Simulation summary

r2SCAN+rVV10 predicts that As2 K2 Pt1 in Cmcm has a crystal density of 5.15 g/cm3, a formation energy with respect to competing phases of 9 meV atom⁻¹ and an energy of cohesion of 3.41 eV per atom. r²SCAN gives Fe1 Re1 V6 in I4/mmm a crystal density of 8.69 g/cm3, a formation energy with respect to competing phases of 24 meV atom⁻¹, an energy of cohesion of 5.20 eV per atom and a density of states at the Fermi level of 0.65 per eV per atom. r2SCAN+rVV10 gives Cl3 Cu2 Na1 Si2 Sr4 in R3̄m a crystal density of 3.72 g/cm3, a formation energy with respect to competing phases of -45 meV atom⁻¹, an energy of cohesion of 3.92 eV per atom and a density of states at the Fermi level of 0.15 per eV per atom. r2SCAN+rVV10 gives Cs1 In2 Te4 in C2/m a crystal density of 5.31 g/cm3, a formation energy with respect to competing phases of 52 meV atom⁻¹ and an energy of cohesion of 2.92 eV per atom. r²SCAN predicts that O6 Pb1 Sn2 in P4₂/mnm has a crystal density of 7.83 g/cm3, a formation energy with respect to competing phases of 10 meV atom⁻¹ and an energy of cohesion of 4.45 eV per atom. r²SCAN gives As1 Mg3 N1 in I4/mcm a crystal density of 3.63 g/cm3, a formation energy with respect to competing phases of -35 meV atom⁻¹ and an energy of cohesion of 3.46 eV per atom. r²SCAN gives Al3 N4 Ta1 in P6₃/mmc a crystal density of 7.47 g/cm3, a formation energy with respect to competing phases of 141 meV atom⁻¹ and an energy of cohesion of 6.16 eV per atom. r²SCAN predicts that Al6 Ca5 O24 V4 in I4₁22 has a crystal density of 3.55 g/cm3, a formation energy with respect to competing phases of 23 meV atom⁻¹ and an energy of cohesion of 6.17 eV per atom. r2SCAN+rVV10 predicts that Cu16Cd8Sn7MoTe24Se7Br in Cm has a crystal density of 6.00 g/cm3, a formation energy with respect to competing phases of 74 meV atom⁻¹ and an energy of cohesion of 3.18 eV per atom. r2SCANh predicts that Al1 F32 Ga6 In8 Mo1 in P2/m has a crystal density of 4.50 g/cm3 and a formation energy with respect to competing phases of 65 meV atom⁻¹. r²SCAN predicts that Ni7 Si1 in Fm3̄m has a crystal density of 8.68 g/cm3, a formation energy with respect to competing phases of 20 meV atom⁻¹, an energy of cohesion of 4.85 eV per atom and a density of states at the Fermi level of 0.85 per eV per atom. r2SCAN+U gives Fe1 Ni1 O6 Ti2 in P1̄ a crystal density of 4.90 g/cm3 and a formation energy with respect to competing phases of 5 meV atom⁻¹. As measured, SrWO4 (scheelite, I41/a) has a density of 6.354 g/cm³. r2SCAN+rVV10 gives SrWO4 in P21/c a crystal density of 6.05 g/cm3, a formation energy with respect to competing phases of 73 meV atom⁻¹ and an energy of cohesion of 6.47 eV per atom. r²SCAN predicts that Au1 C8 Hg1 K2 in P6̄m2 has a crystal density of 4.56 g/cm3, an energy of cohesion of 5.67 eV per atom and a density of states at the Fermi level of 0.262 per eV per atom. vdW-DF-cx gives Cu7 In3 Pt8 in Cmmm a crystal density of 14.96 g/cm3, a formation energy with respect to competing phases of 31 meV atom⁻¹ and a density of states at the Fermi level of 0.34 per eV per atom. r²SCAN gives Cr1 Mg11 S16 Zn4 in I4/mmm a crystal density of 3.30 g/cm3, a formation energy with respect to competing phases of 96 meV atom⁻¹, an energy of cohesion of 3.72 eV per atom and a density of states at the Fermi level of 0.14 per eV per atom. r2SCAN+rVV10 predicts that S7 Se1 Zn8 in Pmn2₁ has a crystal density of 4.35 g/cm3, a formation energy with respect to competing phases of 7 meV atom⁻¹ and an energy of cohesion of 3.30 eV per atom. r²SCAN predicts that ZnCo2S4 in Fd-3m has a crystal density of 4.70 g/cm3, a formation energy with respect to competing phases of 5 meV atom⁻¹ and an energy of cohesion of 3.89 eV per atom. r²SCAN predicts that Sc6TeO12 in R-3 has a crystal density of 4.53 g/cm3, a formation energy with respect to competing phases of -23 meV atom⁻¹ and an energy of cohesion of 6.52 eV per atom. r²SCAN predicts that Ni4 Pr1 Ru1 in Cmmm has a crystal density of 8.94 g/cm3, a formation energy with respect to competing phases of 41 meV atom⁻¹ and a density of states at the Fermi level of 0.74 per eV per atom. When MgP2O6 (amorphous) is measured, the density is 2.43 g/cm³ (melt-quenched glass). r²SCAN predicts that MgP2O6 in C2/c has a crystal density of 2.86 g/cm3, a formation energy with respect to competing phases of -39 meV atom⁻¹ and an energy of cohesion of 5.43 eV per atom. r2SCAN+U gives Ba1 Mn1 O7 P2 in P1̄ a crystal density of 4.16 g/cm3 and a formation energy with respect to competing phases of -7 meV atom⁻¹. r²SCAN predicts that As3 Si5 Ta4 in P4mm has a crystal density of 9.50 g/cm3, a formation energy with respect to competing phases of 19 meV atom⁻¹, an energy of cohesion of 5.82 eV per atom and a density of states at the Fermi level of 0.21 per eV per atom. r²SCAN predicts that Ti2CuAg in P4/nmm has a crystal density of 7.08 g/cm3, a formation energy with respect to competing phases of 12 meV atom⁻¹, an energy of cohesion of 4.12 eV per atom and a density of states at the Fermi level of 0.48 per eV per atom.